LiFe(SeO4)2 (space group C2/m) was studied in r²SCAN+U, where its atomic volume equals 12.2 Å³ per atom. tetragonal CsPb (space group I4₁/acd) was studied in DFT-r2SCAN, where its atomic volume equals 49.0 Å³ per atom. ZnBeSe2 (space group Cm) was studied in DFT-r2SCAN, where its atomic volume equals 19.8 Å³ per atom. Within DFT-r2SCAN, GdY(PO4)2 (space group I-4m2) is found to have an atomic volume of 12.2 Å³ per atom.